Experiment gives BeO (bromellite, P63mc) a thermal conductivity of 370 W/(m K) (in the basal plane). Calculations on zincblende beryllium oxide (temperature: 300) with HSE06 yield a maximum directional lattice thermal conductivity κ$_{lat}$ at T = 300 K (BTE with HSE06 force constants) of 468.12 W/(m K), an average lattice thermal conductivity without isotope scattering at 300 K from the Boltzmann transport equation using HSE06 of 478.10 W/(m K), a fraction of the scattering of heat-carrying phonons arising from four-phonon (4ph) processes in an HSE06 Boltzmann transport calculation at 300 K of 5.1 %, a κ-weighted median phonon MFP (HSE06, BTE, 300 K) of 115.0 nm, a lattice thermal conductivity κ$_{a}$ at 300 K (Boltzmann transport, HSE06 hybrid functional) of 468.12 W/(m K) and a κ$_{L}$ along b at 300 K (BTE, HSE06) of 468.12 W/(m K).
With HSE06, we obtain for Zr2Ta2O9 (Amm2) (temperature: 300) a maximum directional lattice thermal conductivity κ$_{lat}$ at T = 300 K (BTE with HSE06 force constants) of 13.10 W/(m K), an average lattice thermal conductivity without isotope scattering at 300 K from the Boltzmann transport equation using HSE06 of 9.05 W/(m K), a fraction of the scattering of heat-carrying phonons arising from four-phonon (4ph) processes in an HSE06 Boltzmann transport calculation at 300 K of 8.5 %, a κ-weighted median phonon MFP (HSE06, BTE, 300 K) of 19.9 nm, a lattice thermal conductivity κ$_{a}$ at 300 K (Boltzmann transport, HSE06 hybrid functional) of 3.76 W/(m K) and a κ$_{L}$ along b at 300 K (BTE, HSE06) of 13.10 W/(m K).